compound & space group & theory & ρ$_{calc}$ [g/cm³] & decomposition energy (negative if stable) [meV/atom] & cohesive energy [eV per atom] & density of states at the Fermi level [per eV per atom] \\
\hline
rhenium arsenide Re$_{3}$As$_{7}$ & Im$\bar{3}$m & r2SCAN+rVV10 & 10.68 & 11 & 4.59 & 0.56 \\